First-principles data

At the r2SCAN level, ordered ZrS₀.₅Se₁.₅ [P3̄m1] (remark: doubtful: it includes the strain energy of another functional's geometry) shows a formation energy of -1.64 eV/atom.
At the r2SCAN+rVV10 level, Co₃IrGeSi₃ [R3] shows a formation energy of -0.40 eV/atom.
According to LDA, Li₄SrBi₂ [R3̄m] has a formation energy of -0.74 eV/atom.
At the PBEsol level, Cs2RuBrCl5 [I4mm] shows a formation energy of -1.31 eV/atom.